Calculated properties

r2SCAN on r2SCAN+rVV10 geometries run on low-density SiO₂ glass, one HF molecule, at the migration bottleneck of one glass model, inside a ring with 13 Si and 13 O members, centred 2.92 Å from the nearest atom before gas insertion, tightest contact 2.60 Å from guest H to host O (remark: not checked against measurements; the glass is a bond-switching model; a lower path may be missing) finished: energy barrier for permeation from the gas phase to the highest saddle point on the most favourable path through the glass = -0.13 eV, overall diffusion barrier along the optimal minimum-energy path (MEP) through the glass, referenced to the lowest-energy site = 0.25 eV